Computed values

Within GGA-PBE, Ga3AlPSb3 (Cm) (+2.4% shear strain between [100] and [010]) is found to have a strain energy of 1.280 meV atom⁻¹ and a shear stress component of 0.619 GPa.